Formula, Functional, Remark, Adatom–Fe bond length (shortest) at the most stable site [Å], "Height h at the preferred adsorption site, above the top atom of the clean surface [Å]", Bader charge q in the most favorable site [e], Adatom spin moment magnitude (Hirshfeld) at the preferred adsorption site [Bohr magnetons]
Mn monomer on Fe(100), RPBE, functionals disagree on its spin, 2.51, 1.29, 0.17, 4.19